Calculated properties

According to DFT (r2SCAN), La2CoAl4Ge2 (lanthanum cobalt aluminum germanide) (I4/mmm, no. 139) has a magnitude of the Co quadrupole coupling constant of 9.52 MHz, a max. NQR freq. (Co) of 2.04 MHz, an EFG Vzz (Al) of 3.81 ×10²¹ V/m², an Al-site field-gradient asymmetry parameter of 0.75, a magnitude of the Al quadrupole coupling constant of 13.5 MHz and a max. NQR freq. (Al) of 3.72 MHz.

At the DFT (r2SCAN) level, MoRhP2 (P63/mmc) shows a Fermi-level density of states of 0.42 per eV per atom.

According to hybrid DFT (HSE06), KGeWO5 (C2/c, no. 15) has a theoretical Eg of 1.02 eV.

According to r2SCAN+rVV10, C22H16Cd2N6O8 (P-1, no. 2) has an E_hull of 211 meV atom⁻¹, a cohesive energy Ec of 5.15 eV per atom and a crystallographic density Dx of 2.14 g/cm3.